First-principles data

Crystal & Space group & System & Method & Remark & Result & observed \\
\hline
tetragonal Cu2ZnPbSe4 & I-4, No. 82 & pressurized to 4 GPa & r2SCAN & - & minimum optical phonon frequency ω_min at the Γ point (imaginary modes negative) 51.79 cm^-1 & - \\
orthorhombic CrIr5 & Cmmm, No. 65 & - & PBEsol & - & V/N 13.6 A^3/atom & - \\
hexagonal Ca3Al4Cd2 & P-62m, No. 189 & - & r2SCAN & - & basal-plane ρe-ph at 300 K 39.12 μΩ·cm; c-axis electron-phonon resistivity at 300 K 18.92 μΩ·cm; electron-phonon coupling strength λ 0.338; mean free path of electrons at 300 K 7.952 nm & - \\
BaSrBiF & P4/nmm & - & PBEsol+D3 & - & elastic stiffness constant C13 22.81 GPa; elastic stiffness constant C33 49.62 GPa; elastic stiffness constant C44 13.43 GPa; Hill-averaged Poisson ratio 0.307; polycrystalline longitudinal sound velocity 2.876 km/s; polycrystalline transverse sound velocity 1.516 km/s & - \\
monoclinic Pb2Zn3CdO6 & C2, No. 5 & - & PBEsol & - & E_form -1.14 eV/atom & - \\
trigonal Sc2HfCu2 & P-3m1, No. 164 & - & PET-MAD-S 1.6 (machine-learned potential) & without LO-TO splitting & highest optical phonon frequency at Γ 216 cm^-1 & - \\
MgHg2ZnTe4 & R3m & - & PBEsol & - & incompressibility 42 GPa & - \\
tetragonal HfZrIn & P4/nmm, No. 129 & - & PBEsol & - & elastic stiffness constant C33 222.4 GPa; elastic stiffness constant C44 22.22 GPa; Hill-averaged Poisson ratio 0.352; polycrystalline longitudinal sound velocity 3.901 km/s; polycrystalline transverse sound velocity 1.865 km/s; elastic Debye temperature θD 221.6 K & - \\
hexagonal FeGeN2 & P6_3/mmc, No. 194 & - & PBEsol+SOC & - & magnetic moment 0.43 Bohr magnetons per atom & - \\
rhombohedral K3Ag3BiP & R3m, No. 160 & - & r2SCAN & - & mean high-frequency relative permittivity 7.568; static refractive index n(0) averaged over directions 2.751 & - \\
monoclinic BaTa2O6 & C2/m, No. 12 & - & DD-r²SCANH & - & theoretical direct gap Eg,dir 6.979 eV & BaTa2O6 (tetragonal, P4/mbm): band gap = 3.8 eV \\
cubic BaSrNi2O6 & Fm-3m, No. 225 & - & HSE06 & doubtful & magnetic moment 0.00 Bohr magnetons per atom & - \\
trigonal SrSnV2O8 & P-3m1, No. 164 & (11-20) biaxial strain, ε = -1.5% & HSE06+BSE & - & binding energy of the first direct exciton 1.745 eV; photon energy of the first optically allowed exciton resonance 3.812 eV; index of refraction at 589 nm (excitons included) 1.961 & - \\
V4GaGe & P4/mmm & - & SevenNet-l3i5 (machine-learned potential) & - & V/N 13.9 A^3/atom & - \\
tetragonal SbTaO4 & I4_1/a, No. 88 & - & WC & - & E_form -2.20 eV/atom & - \\
Cs4Ba3SrAs2Sb2 & Fmm2 & - & PET-OMAD-S+D3(BJ) (machine-learned potential) & - & Voigt–Reuss–Hill shear modulus 5.73 GPa; VRH-averaged elastic modulus E 15.35 GPa; maximum phonon frequency at Γ (simulation cell) 144.5 cm^-1; excess enthalpy over a mechanical mixture of P4mm Cs2Sr2AsSb and P4mm Cs2Ba2AsSb 3.410 meV atom⁻¹; Hill-averaged Poisson ratio 0.339; polycrystalline longitudinal sound velocity 2.265 km/s & - \\
tetragonal AgAcPH & P4/nmm, No. 129 & - & SevenNet-0 (machine-learned potential) & - & incompressibility 80 GPa & - \\
monoclinic Zr6C5 & C2/m, No. 12 & - & PBEsol & - & N(E) within ~0.4 eV of EF 0.284 states/eV per atom; Voigt–Reuss–Hill shear modulus 148.4 GPa; VRH-averaged elastic modulus E 355.7 GPa; Hill-averaged Poisson ratio 0.199; polycrystalline longitudinal sound velocity 7.747 km/s; polycrystalline transverse sound velocity 4.751 km/s & - \\
trigonal RbScCdF6 & P312, No. 149 & - & mBEEF & - & E_form -3.37 eV/atom & - \\
HfZrMoCu & F-43m & - & PBEsol & - & V/N 17.2 A^3/atom & - \\
monoclinic Sc6S2Se2Te5 & C2/m, No. 12 & - & r²SCAN+D3(BJ) & - & V/N 27.1 A^3/atom & - \\
rhombohedral Zn2SnSiO6 & R3, No. 146 & - & r²SCAN+rVV10 & - & V/N 10.0 A^3/atom & - \\
CaYAsS & R3m & - & RPA@r²SCAN & - & E_form -2.03 eV/atom & - \\
La4PAsSb2 & P2/m & +0.5% uniaxial strain along [001] & HISS+SOC & - & V/N 31.7 A^3/atom & - \\